Simulation summary

With r2SCAN+rVV10, we obtain for Ba5Bi3O (I4/mcm) a shortest Ba–O distance of 2.51 Å and a shortest Ba–Bi distance of 3.61 Å.